Within DFT (r2SCAN), YAg3Si2O7 (P63/m) is found to have a r2SCAN-calculated ε_inf of 3.60.